compound & space group & method & E_form [eV atom⁻¹] \\
\hline
Pd2HfO5 & Pm & r2SCAN & -1.68 \\